titanium nitride, Pb_{Ti} center, 1/16 substitution
functional: DFT (PBE)
lattice constant a: 4.316 Å
mean distance from the doped site to its 6 nearest neighbours: 2.296 Å
change in volume per atom: 4.787 %

hexagonal ordered Mg1.5Zn0.5In in P-62m, neutral v_{In} center, 36-atom simulation cell
functional: RPBE
density of states within about 0.4 eV of the Fermi level: 0.406 states/eV per atom

(11-20) rhombohedral ordered Mg0.5Zn0.5Te surface in R3m, 6.6 Å thick film
functional: HSE06@PBE
electron affinity: 3.34 eV

(11-20) hexagonal IrRu surface in P-6m2, 5.5 Å thick film
functional: DFT (PBE)
work function: 4.72 eV

magnesium iodide, two-dimensional crystal
functional: HSE06 hybrid DFT
calculated widest gap near the Fermi level: 4.615 eV
calculated gap between filled and empty levels: 4.615 eV

cadmium germanium nitride, (11-20) slab, slab thickness of about 8 Å, indexed in the ordered cell, Cd atoms nearest the surface replaced with Hg
functional: HSEsol
ionization potential: 6.02 eV

cubic Hg4Pt in Im-3m, neutral v_{Pt} center, 25-atom simulation cell
functional: DFT (PBE)
mean outward shift of the defect site's first shell of neighbours: -0.111 Å
largest shift of a host atom: 0.116 Å

Sc2Zn2InGaO8 in Cm
functional: DFT-LDA
hole mass (harmonic mean over directions): 1.908 m_e